Formula & Theory & Remark & Result \\
\hline
trigonal MgBe₂N₂ (101̄1)/cubic Ge (100) junction & r2SCAN+rVV10 with HSE06 band edges & - & valence band offset Ev(MgBe₂N₂) − Ev(Ge) -0.763 eV; conduction band offset Ec(MgBe₂N₂) − Ec(Ge) 3.99 eV \\
tetragonal LiOH (001)/cubic C (100) junction & r2SCAN+rVV10 with HSE06 band edges & - & valence band offset Ev(LiOH) − Ev(C) -0.308 eV; conduction band offset Ec(LiOH) − Ec(C) 0.573 eV \\
orthorhombic NbB (010)/α-Ge₃N₄ (101̄0) & r2SCAN+rVV10 & this method failed a lab check: work of separation & work of separation per unit area 3.93 J/m2 \\
MgCu2-type ZrW₂ (110)/orthorhombic GdAlO₃ (001) & r2SCAN+rVV10 & this method failed a lab check: work of separation & work of separation per unit area 2.68 J/m2 \\